DFT results

PBEsol predicts that Zn2Ge3O8 [C2/m, #12] has a shear modulus (Hill average) of 45.02 GPa, a Young's modulus (Hill average) of 123.5 GPa, a Poisson's ratio (Hill average) of 0.372, a longitudinal speed of sound in a polycrystal of 6.152 km/s, a transverse speed of sound in a polycrystal of 2.775 km/s and an elastic Debye temperature of 426.6 K.
PBEsol predicts that the cesium silver tin chloride CsAgSnCl6 [P312, #149] has a shear modulus (Hill average) of 4.25 GPa, a Young's modulus (Hill average) of 11.62 GPa, an elastic constant C11 of 24.23 GPa, an elastic constant C12 of 15.76 GPa and an elastic constant C13 of 9.98 GPa.
MACE-MPA-0 (machine-learned potential) gives CdB2SiO6 [R-3, #148] a shear modulus (Hill average) of 79.19 GPa, a Young's modulus (Hill average) of 204.0 GPa, an elastic constant C11 of 385.1 GPa, an elastic constant C12 of 120.4 GPa, an elastic constant C13 of 83.01 GPa and an elastic constant C33 of 194.2 GPa.
PET-OMat-S (machine-learned potential) predicts that Mg6CuAg [I4/mmm] has a shear modulus (Hill average) of 22.48 GPa, a Young's modulus (Hill average) of 57.56 GPa, an elastic constant C11 of 86.92 GPa, an elastic constant C12 of 15.23 GPa, an elastic constant C13 of 38.20 GPa and an elastic constant C33 of 44.71 GPa.
PET-OMAD-S (machine-learned potential) predicts that ScTiAl6 intermetallic [Fm-3m, #225] has a shear modulus (Hill average) of 62.22 GPa, a Young's modulus (Hill average) of 152.4 GPa, a highest zone-centre vibration of the computed cell of 361.7 cm⁻¹, an energy of mixing from TiAl3 and ScAl3 in the Pm-3m structure of 9.011 meV/atom, a Poisson's ratio (Hill average) of 0.225 and a longitudinal speed of sound in a polycrystal of 7.293 km/s.
PET-OMAD-S (machine-learned potential) predicts that TiNbCuAl3 intermetallic [R3m, #160] has a shear modulus (Hill average) of 92.55 GPa, a Young's modulus (Hill average) of 224.2 GPa, an elastic constant C11 of 250.6 GPa, an elastic constant C12 of 59.04 GPa, an elastic constant C13 of 69.43 GPa and an elastic constant C33 of 267.9 GPa.
PBEsol gives the ruthenium nickel palladium phosphide Ru4Ni3PdP4 [P-43m, #215] a shear modulus (Hill average) of 95.83 GPa, a Young's modulus (Hill average) of 254.0 GPa, a highest zone-centre vibration of the computed cell of 464.3 cm⁻¹, an energy of mixing from RuPdP and RuNiP in the F-43m structure of 14.54 meV/atom, a Poisson's ratio (Hill average) of 0.325 and a longitudinal speed of sound in a polycrystal of 6.551 km/s.
PBEsol predicts that Cs8AsPI2 [C2/m, #12] (remark: doubtful: it relaxed to a cell whose proportions differ from the given one's by over 8%) has a shear modulus (Hill average) of 3.45 GPa, a Young's modulus (Hill average) of 9.07 GPa, a highest zone-centre vibration of the computed cell of 176.5 cm⁻¹, an energy of mixing from Cs4AsI and Cs4PI in the R-3m structure of 0.181 meV/atom, a Poisson's ratio (Hill average) of 0.315 and a longitudinal speed of sound in a polycrystal of 1.882 km/s.
PET-MAD-S 1.6 (machine-learned potential) predicts that Hf3NbCN3 [Immm] has a shear modulus (Hill average) of 131.0 GPa, a Young's modulus (Hill average) of 329.4 GPa, a Poisson's ratio (Hill average) of 0.258, a longitudinal speed of sound in a polycrystal of 5.737 km/s, a transverse speed of sound in a polycrystal of 3.278 km/s and an elastic Debye temperature of 478.8 K.
HSE06 gives MnMo4 intermetallic [R-3m, #166] (remark: not the ground state; doubtful) a shear modulus (Hill average) of 82.45 GPa, a Young's modulus (Hill average) of 219.4 GPa, an elastic constant C11 of 318.6 GPa, an elastic constant C12 of 190.5 GPa, an elastic constant C13 of 142.2 GPa and an elastic constant C33 of 354.7 GPa.
PBEsol predicts that In6PSb2As3 [C2] has a shear modulus (Hill average) of 24.62 GPa, a Young's modulus (Hill average) of 63.81 GPa, a highest zone-centre vibration of the computed cell of 287.8 cm⁻¹, an energy of mixing from In6PAs5 and In6PSb5 in the C222 structure of 11.07 meV/atom, a Poisson's ratio (Hill average) of 0.296 and a Vickers hardness (empirical estimate) of 3.718 GPa.
PET-OMat-S+D3(BJ) (machine-learned potential) gives In2Te5(I) [Cc, #9] a shear modulus (Hill average) of 8.91 GPa, a Young's modulus (Hill average) of 23.31 GPa and a Poisson's ratio (Hill average) of 0.309.
PBEsol predicts that Cd2Zn2SeTe3 [Pmm2, #25] has a shear modulus (Hill average) of 18.66 GPa, a Young's modulus (Hill average) of 49.55 GPa, a Poisson's ratio (Hill average) of 0.328, a longitudinal speed of sound in a polycrystal of 3.552 km/s and a transverse speed of sound in a polycrystal of 1.798 km/s.
MACE-MPA-0 (machine-learned potential) gives ordered TiZn0.75Hg0.25 [I4/mmm, #139] a shear modulus (Hill average) of 51.93 GPa, a Young's modulus (Hill average) of 135.7 GPa, an elastic constant C11 of 161.0 GPa, an elastic constant C12 of 83.35 GPa, an elastic constant C13 of 103.5 GPa and an elastic constant C33 of 152.8 GPa.
SevenNet-0 (machine-learned potential) predicts that K3NaTe2 [P-4m2] has a shear modulus (Hill average) of 4.14 GPa, a Young's modulus (Hill average) of 11.30 GPa, an elastic constant C11 of 20.03 GPa, an elastic constant C12 of 12.29 GPa, an elastic constant C13 of 10.17 GPa and an elastic constant C33 of 21.79 GPa.
SevenNet-l3i5 (machine-learned potential) gives the thallium bismuth fluoride TlBiF4 [R-3m, #166] a shear modulus (Hill average) of 16.61 GPa, a Young's modulus (Hill average) of 44.40 GPa, a Poisson's ratio (Hill average) of 0.337, a longitudinal speed of sound in a polycrystal of 3.102 km/s, a transverse speed of sound in a polycrystal of 1.539 km/s and an elastic Debye temperature of 191.7 K.
rVV10 predicts that Ge2Bi2S5 [P-3m1] has a shear modulus (Hill average) of 27.24 GPa, a Young's modulus (Hill average) of 67.66 GPa, an elastic constant C11 of 99.50 GPa, an elastic constant C12 of 26.94 GPa and an elastic constant C13 of 25.55 GPa.
PET-OMAD-S (machine-learned potential) predicts that Ga3BP4 [P-4m2, #115] has a shear modulus (Hill average) of 56.97 GPa, a Young's modulus (Hill average) of 142.9 GPa, an elastic constant C11 of 177.2 GPa, an elastic constant C12 of 42.00 GPa, an elastic constant C13 of 67.85 GPa and an elastic constant C33 of 163.9 GPa.
PET-OMAD-S (machine-learned potential) predicts that the scandium indium nitride Sc2InN3 [Pmmm, #47] has a shear modulus (Hill average) of 127.3 GPa, a Young's modulus (Hill average) of 312.9 GPa, a Poisson's ratio (Hill average) of 0.229, a longitudinal speed of sound in a polycrystal of 7.855 km/s, a transverse speed of sound in a polycrystal of 4.657 km/s and an elastic Debye temperature of 677.7 K.
LDA predicts that ordered In0.5Ga0.5F3 [R-3, #148] has a shear modulus (Hill average) of 33.38 GPa, a Young's modulus (Hill average) of 82.04 GPa, a highest zone-centre vibration of the computed cell of 644.5 cm⁻¹, an energy of mixing from GaF3 and InF3 in the R-3c structure of -5.949 meV/atom, a transverse speed of sound in a polycrystal of 2.528 km/s and an elastic Debye temperature of 365.5 K.
PET-OMAD-S (machine-learned potential) predicts that Cu2SnGeP4 [I-4, #82] has a shear modulus (Hill average) of 20.23 GPa, a Young's modulus (Hill average) of 56.20 GPa, an elastic constant C11 of 97.06 GPa, an elastic constant C12 of 78.28 GPa, an elastic constant C13 of 75.67 GPa and an elastic constant C33 of 107.1 GPa.
PET-MAD-S 1.6 (machine-learned potential) predicts that the calcium thallium aluminum sulfide CaTlAlS4 [Cmcm, #63] has a shear modulus (Hill average) of 18.21 GPa, a Young's modulus (Hill average) of 49.06 GPa, a Poisson's ratio (Hill average) of 0.347, a longitudinal speed of sound in a polycrystal of 4.492 km/s, a transverse speed of sound in a polycrystal of 2.173 km/s and an elastic Debye temperature of 250.1 K.
PET-OMat-S (machine-learned potential) predicts that the cadmium mercury sulfide CdHg2S3 [Cc, #9] has a shear modulus (Hill average) of 17.14 GPa, a Young's modulus (Hill average) of 46.15 GPa, a Poisson's ratio (Hill average) of 0.346, a longitudinal speed of sound in a polycrystal of 3.397 km/s, a transverse speed of sound in a polycrystal of 1.646 km/s and an elastic Debye temperature of 184.3 K.
PET-OMAD-S (machine-learned potential) predicts that the calcium gold antimonide CaAu4Sb2 [R-3m, #166] has a shear modulus (Hill average) of 5.83 GPa, a Young's modulus (Hill average) of 16.99 GPa, an elastic constant C11 of 103.8 GPa, an elastic constant C12 of 85.16 GPa, an elastic constant C13 of 36.89 GPa and an elastic constant C33 of 81.71 GPa.